We ran DFT-r2SCAN on ZrTe [P-6m2] (remark: without LO-TO splitting) and found that its highest phonon wavenumber at q = 0 (without LO–TO splitting) is 203 cm^-1.
When W3NbRh2 [Fmm2] is calculated with DFT-HSE06, the formation energy per atom is 0.04 eV/atom.
When Mo6B3C [Amm2] is calculated with SevenNet-0 (machine-learned potential) (remark: without LO-TO splitting), the highest phonon wavenumber at q = 0 (without LO–TO splitting) is 624 cm^-1.
When HfZn2 [P6/mmm] is calculated with rSCAN, the formation energy per atom is -0.28 eV/atom.